DFT results

* a 6-atom Co cluster on bare TaC(100), lowest heaped or upright form: r²SCAN+rVV10 shortest Co-Co distance within the cluster 2.29 Å, shortest distance to a surface C atom 1.87 Å, net Bader charge on the cluster 0.01 e, net Hirshfeld spin moment on the cluster 11.3 μB, adhesion energy against the free cluster frozen in this shape (positive if bound) 12.23 eV